Computed values

PBE predicts that TaRu₂Co (space group P4/mmm) has a near-Fermi-level density of states (DOS, window half-width ≈ 0.2 eV) of 1.154 states/eV per atom and a mean Fermi speed of 3.761 10⁵ m/s.

PBE predicts that TaMnGe4 (space group C2/m) has a net spin moment of 0.2 μB per atom.